Simulation summary

formula, space group, case, method, remark, substitutional energy [eV]
ZnCu₂SiSe₄, "I4̄2m, no. 121", "In_{Zn}, 1/4 substitution", WC, doubtful: it includes the strain energy of another functional's geometry, 1.10
NbSeO₅, "P1, no. 1", "Bi_{Nb} (6-fold site), 1/4 substitution", r2SCAN, -, 7.46
SrCu, P63/mmc, "Pt substituting for Cu (site 2 of 2), 1 in 16", r²SCAN+rVV10, doubtful, -1.71
orthorhombic TaLaO₄, -, "Cd_{Ta}, 1/4 substitution", PBEsol, -, 11.94
MoTiSe₃Te, "P3m1, no. 156", "As_{Se} (site 2 of 3), 1/12 substitution", r²SCAN+rVV10, -, 1.35
thortveitite (Sc2Si2O7), C2/m, "As substituting for Si, 1 in 8", r2SCAN, -, 7.34
HfSbS₄, -, "P_{S} (next to 2 Hf and 1 Sb) in a sheet, 1/24 substitution", BEEF-vdW, doubtful: it includes the strain energy of another functional's geometry, 2.20
InHg₂CuS₄, "Pmn2₁, no. 31", "Si_{In}, 1/4 substitution", LDA, -, 0.81
wurtzite-stannite SnHgAg₂S₄, -, "In_{Sn}, 1/4 substitution", r²SCAN+D3(BJ)-ATM, doubtful: it includes the strain energy of another functional's geometry, 0.07
Au₂MgSrGe₂, "C2/m, no. 12", "Cu_{Au}, 1/8 substitution", r²SCAN+rVV10+SOC, doubtful: it includes the strain energy of another functional's geometry, 0.60
monoclinic CoGeO₃, -, "Al_{Ge}, 1/8 substitution", PBEsol, doubtful: the cell isn't fully relaxed, -3.41
HgCd₂MgTe₄, "I4̄2m, no. 121", "Ga_{Hg}, 1/4 substitution", MS0, doubtful: it includes the strain energy of another functional's geometry, 0.54
NiCo₄Fe₃B₄, "Cmm2, no. 35", "Zn_{Fe} (next to 4 B, 8 Co, 1 Fe and 2 Ni), 1/9 substitution", r²SCAN+rVV10, doubtful: it includes the strain energy of another functional's geometry, 0.95
In2SnS, I-42d, "As substituting for Sn, 1 in 8", PBEsol, -, -0.14
In₅AgY, "P4/mmm, no. 123", "Cd_{In} (12-fold site), 1/20 substitution", PET-MAD-S 1.6 (machine-learned potential), -, -0.04
Al₅As₃Sb₂, "R3m, no. 160", "Ge_{As} (site 1 of 3), 1/21 substitution", PBEsol, doubtful, 1.20
D022 Pd₃Nb, -, "Pt_{Pd} (site 1 of 2), 1/27 substitution", HSE06, -, -0.41
ZnCd₅Te₆, "R3, no. 146", "Se_{Te} (site 3 of 4), 1/12 substitution", PBEsol, -, -0.36
MoRu2Ni2, I4mm, "Pb substituting for Mo, 1 in 5", r²SCAN+rVV10, -, 1.74
GaTiHfC, "P3̄m1, no. 164", "Ge_{C} (next to 6 Ti), 1/8 substitution", HSE06, doubtful: it includes the strain energy of another functional's geometry, 3.05
CdAg₄Ge₂S₇, "Cc, no. 9", "Pd_{Ag} (site 4 of 4), 1/8 substitution", HSE06, doubtful: it includes the strain energy of another functional's geometry, 0.48
CdLi₂SiS₄, "I4̄, no. 82", "In_{Si}, 1/4 substitution", SCAN, doubtful: it includes the strain energy of another functional's geometry, 2.31
AlMnSi, "P4/nmm, no. 129", "Pb_{Al}, 1/8 substitution", HSE06, doubtful, 1.73
Zn₂GeO₄, "R3̄, no. 148", "Al_{Zn} (site 1 of 2), 1/12 substitution", HSE06, doubtful: it includes the strain energy of another functional's geometry, -1.89